Computed values

gas-phase dissociative electron attachment e⁻ + SiMe(NH2)3 → Si(NH2)3 + CH3⁻ by ωB97M-V//ωB97X-D3(BJ) (remark: not checked against measurements) => thermochemical threshold energy at 0 K 4.04 eV
gaseous IrF(CO)3⁻, doublet, anion of: tricarbonylfluoroiridium by ωB97X-D3(BJ) => zero-point energy 0.710 eV, lowest harmonic wavenumber 46 cm-1, highest harmonic wavenumber 2091 cm-1
free pair of neutral boron and yttrium atoms, lowest-lying state found, measured from the free-atom dissociation limit by scalar-relativistic LDA (remark: not checked against measurements) => interaction energy (0.4 Å apart) 834.1 eV, interaction energy (0.45 Å apart) 604.0 eV, interaction energy (0.5 Å apart) 447.7 eV, interaction energy (0.6 Å apart) 261.4 eV, interaction energy (0.7 Å apart) 160.1 eV, interaction energy (0.8 Å apart) 98.40 eV
a-InGaZnO4, Zn atom (bonded to 3 O; to 4 O without the defect; 2.55 Å from the defect) at an O vacancy holding two H (charge +2; as one H on metal and a hydroxyl; the missing O was bonded to 2 Ga and 1 Zn; nearest metals Ga at 1.8 Å, Ga at 1.9 Å, Zn at 2.5 Å, Zn at 3.9 Å and Ga at 3.9 Å) by r²SCAN (remark: such values missed their lab check; a learned potential made the glass) => quadrupole coupling C_Q of ⁶⁷Zn -51.2 MHz, field-gradient asymmetry η 0.80
oxygen vacancy near the a-HfO2/a-InGaZnO4 interface, a-HfO2 side of interface 1, d = 0.0 Å by r²SCAN (remark: one site in one model; a metastable level in HSE06; includes a wider rearrangement of the stack; the same calculation in HSE06 missed its lab check) => transition level above valence band of amorphous InGaZnO4 (+1/0) 0.97 eV
Zn(C2H5)F(a) → ZnF(a) + C2H5(a) on the iridium (111) surface by harmonic transition-state theory on optB88-vdW//rev-vdW-DF2 (remark: the same calculation in rev-vdW-DF2 missed its lab check on barriers) => log10 of the forward rate constant in s⁻¹ (200 °C) 8.2, log10 of the forward rate constant in s⁻¹ (300 °C) 8.8, log10 of the forward rate constant in s⁻¹ (400 °C) 9.3, log10 of the backward rate constant in s⁻¹ (300 °C, per site at unit coverages) 2.6, log10 of the reaction probability per collision from the gas (300 °C) 0.0
Pd2Si in P-62m, free-standing 0.56 nm thick (10-10) film, 7 atomic layers, both faces Pd-terminated and cut 0.34 Å above the next Si layer, 300 K, current along [1-210] by r²SCAN (remark: not checked against measurements) => ballistic conductance per width 2.62 G₀/nm, ballistic conductance per cross-sectional area 0.361 ×10¹⁵ S/m², ratio to the bulk's ballistic conductance per area 1.01, ratio to the bulk's conductivity (at the same constant relaxation time) 0.671
Pt(CH3)2* ⟶ Pt(CH2)(CH3)* + H* at the Si-terminated (011) facet of PtSi (lattice constants b < a < c) by harmonic transition-state theory on rev-vdW-DF2 (remark: this method missed its lab check on barriers) => log10 of the backward rate constant in s⁻¹ (300 °C, per site at unit coverages) -0.3